{"compound": "orthorhombic KNb2O6Sr", "space_group": "Cmmm", "system": "S at the O position (site 2 of 2), sublattice concentration 1/18", "method": "SevenNet-0 (machine-learned potential)", "ΔE_sub [eV]": 3.42}
{"compound": "tetragonal Ir3Ti4V(100) surface", "space_group": "I4/mmm", "system": "slab thickness = 4.3 Å", "method": "HSE", "spin polarization near the Fermi level [%]": -23.97, "max. atomic spin moment m_s [μB]": 2.685}
{"compound": "Ir4Al", "space_group": "I4/m", "method": "SevenNet-l3i5 (machine-learned potential)", "cell volume per atom [Å^3/atom]": 14.4}
{"compound": "tetragonal CoRu3TaTi3", "space_group": "P4mm", "system": "neutral Ti monovacancy (site 3 of 3), simulation box of 32 atoms", "method": "GGA-PBEsol", "mean radial displacement of the defect's first coordination shell (positive outward) [Å]": 0.007, "maximum host-atom displacement [Å]": 0.100}
{"compound": "CdIn2SiAs4", "space_group": "I-42m", "system": "neutral As vacancy, 32-atom cell", "method": "r²SCAN", "mean radial displacement of the defect's first coordination shell (positive outward) [Å]": -0.295, "maximum host-atom displacement [Å]": 0.756}
{"compound": "monoclinic HfMo2N4Ti(010) surface", "space_group": "C2/m", "system": "slab thickness = 7.2 Å", "method": "GGA-PBEsol", "surface energy γ [J/m2]": 2.60}
{"compound": "tetragonal In4Ir3Rh(100) surface", "space_group": "I4/mmm", "system": "slab thickness = 6.9 Å", "method": "HSE", "remark": "doubtful: it includes the strain energy of another functional's geometry", "surface energy γ [J/m2]": 1.29}
{"compound": "MgHf4N5", "space_group": "I4/m", "system": "(001) surface, 8.9 Å film", "method": "HSE", "remark": "doubtful: it includes the strain energy of another functional's geometry", "surface energy γ [J/m2]": 1.52}
{"compound": "SrMgZn", "space_group": "P-6m2", "system": "(11-20) surface, 12.0 Å film", "method": "r²SCAN-L", "workfunction [eV]": 3.05}
{"compound": "tetragonal InRh3Sn4Sr2", "space_group": "P-4m2", "system": "neutral In-on-Sn antisite defect (site 2 of 3), simulation box of 30 atoms", "method": "r²SCAN", "near-Fermi-level density of states (DOS, window half-width ≈ 0.4 eV) [states/eV per atom]": 0.578}
{"compound": "monoclinic Cd4HgMgS6", "space_group": "Cm", "system": "neutral S monovacancy (site 2 of 6), 36-atom cell, chemical potentials of the pure elements", "method": "PET-MAD-S 1.6+D3(BJ) (machine-learned potential)", "E_f [eV]": 3.30}
{"compound": "BaY3Ru", "space_group": "P63/mmc", "system": "(10-10) surface, 13.4 Å film", "method": "HSE", "calculated band-gap energy [eV]": 0.00}
{"compound": "Pd8SnAs2", "space_group": "P-1", "system": "(100) surface, 13.4 Å film", "method": "BEEF-vdW", "remark": "doubtful: it includes the strain energy of another functional's geometry", "surface energy γ [J/m2]": 1.05}
{"compound": "rhombohedral Al8C3N4", "space_group": "R-3m", "system": "Si at the C position (6-fold site), sublattice concentration 1/9", "method": "PET-MAD-S 1.6 (machine-learned potential)", "ΔE_sub [eV]": 3.33}
{"compound": "tetragonal antiperovskite ClHLi2O", "method": "LDA", "cell volume per atom [Å^3/atom]": 10.5}
{"compound": "hexagonal Sb3Y5", "space_group": "P63/mcm", "system": "La at the Y position (15-fold site), sublattice concentration 1/20", "method": "SOGGA11", "near-Fermi-level density of states (DOS, window half-width ≈ 0.4 eV) [states/eV per atom]": 0.839}
{"compound": "orthorhombic Nb2PtTa3", "space_group": "Cmmm", "method": "MACE-MPA-0 (machine-learned potential)", "remark": "doubtful: the cell and its end members may not have kept one structure", "mixing energy relative to Nb5Pt and Ta5Pt in the Cmmm structure [meV/atom]": -31.83}
{"compound": "tetragonal Fe2GaNi(100) surface", "space_group": "I4/mmm", "system": "slab thickness = 5.2 Å", "method": "LDA", "near-Fermi-level density of states (DOS, window half-width ≈ 0.2 eV) [states/eV per atom]": 1.054, "spin polarization near the Fermi level [%]": -65.56, "max. atomic spin moment m_s [μB]": 2.598}
{"compound": "NbMo2", "space_group": "P-3m1", "method": "LDA", "calculated band-gap energy [eV]": 0.00}
{"compound": "cinnabar-type CdTe", "space_group": "P3121", "system": "vanadium at the Cd position, sublattice concentration 1/12", "method": "r²SCAN", "a-axis length [Å]": 4.484, "lattice parameter c [Å]": 10.49, "average distance from the dopant site to its 4 nearest neighbors [Å]": 2.898, "atomic volume change ΔΩ/Ω_0 [%]": -2.901}
{"compound": "tetragonal BiLaY(001) surface", "space_group": "I4/mmm", "system": "slab thickness = 8.9 Å", "method": "HSE", "calculated band-gap energy [eV]": 0.00}
{"compound": "monoclinic Ga4IrNiSr2", "space_group": "Pm", "method": "r²SCAN", "near-Fermi-level density of states (DOS, window half-width ≈ 0.4 eV) [states/eV per atom]": 0.451}
{"compound": "monoclinic Hf6N8NbZr", "space_group": "C2", "method": "PET-OMat-S (machine-learned potential)", "compression modulus [GPa]": 254}
{"compound": "tetragonal Ag4Al(110) surface", "space_group": "I4/m", "system": "slab thickness = 9.0 Å", "method": "SevenNet-l3i5 (machine-learned potential)", "surface energy γ [J/m2]": 1.05}